HSE12 predicts that LiCuInAlTe4 (space group I-4) has an average volume per atom of 30 Å3/atom.
r²SCAN+rVV10 predicts that CaFe2SiP (space group I4mm) has an average volume per atom of 14 Å3/atom.